ordered Cd0.75Zn0.25Se (No. 160) by r2SCAN → V/N 27.3 Å^3/atom
ordered Mg0.5Zn0.5Te (No. 31) by BLYP → V/N 33.7 Å^3/atom